DFT results

We ran r2SCAN with HSE06 band edges on Ge(110) contacted by ScPd3 (remark: this method failed its lab check) and found that its n-type SBH is 0.46 eV and its p-type SBH is 0.19 eV.